Calculated properties

Mg-Hf compound Mg<sub>3</sub>Hf<sub>2</sub> (space group R-3m, rhombohedral)
functional: SevenNet-l3i5 (machine-learned potential)
remark: without LO-TO splitting
highest zone-center phonon frequency: 227 cm-1

TaNb<sub>3</sub>Ti<sub>2</sub>C<sub>3</sub> (tantalum niobium titanium carbide) (space group P3m1, trigonal)
functional: GGA-PBEsol
remark: without LO-TO splitting
highest zone-center phonon frequency: 658 cm-1

Ba2AgN (space group R3m)
functional: HSE06 hybrid DFT
calculated band gap: 0.80 eV

CSi9 (space group I-4)
functional: GGA-PBEsol
volume: 17.6 Å³/atom

Sc<sub>3</sub>WO (scandium tungsten oxide) (space group Pm-3m, cubic)
functional: r2SCAN meta-GGA
density of states within about 0.2 eV of the Fermi level: 0.535 states/eV per atom
Drude plasma energy (mean over directions): 3.762 eV
resistivity times mean free path, ρλ (mean over directions): 16.47 10⁻¹⁶ Ω m²

Pt-Cu compound PtCu (space group Pmmn, orthorhombic)
functional: vdW-DF-cx
volume: 13.5 Å³/atom

ZrAlCN (space group R3m, rhombohedral)
functional: GGA-PBEsol
elastic constant C33: 448.5 GPa
elastic constant C44: 75.32 GPa
Poisson's ratio (Hill average): 0.302
longitudinal speed of sound in a polycrystal: 8.083 km/s
transverse speed of sound in a polycrystal: 4.303 km/s
elastic Debye temperature: 646.9 K

Sc-Hf-Ir compound ScHf<sub>2</sub>Ir<sub>3</sub> (space group P4/mmm, tetragonal)
functional: GGA-PBEsol
remark: without LO-TO splitting
highest zone-center phonon frequency: 271 cm-1

Cd<sub>2</sub>Pb<sub>4</sub>Se<sub>5</sub>Te (space group P-3m1, trigonal), (0001)-plane biaxial strain: -0.75%
functional: WC
energy relative to the unstrained cell: 0.783 meV/atom
mean in-plane stress, positive in tension: -0.613 GPa

Os<sub>3</sub>As<sub>2</sub> (osmium arsenide) (space group P-3m1, trigonal)
functional: GGA-PBEsol
remark: without LO-TO splitting
highest zone-center phonon frequency: 274 cm-1

HfSnO4 (space group C2/c)
functional: r2SCAN meta-GGA
remark: without LO-TO splitting
highest zone-center phonon frequency: 741 cm-1

Lu<sub>2</sub>TeH<sub>4</sub> (space group R-3m, rhombohedral)
functional: r2SCAN meta-GGA
bulk modulus: 84 GPa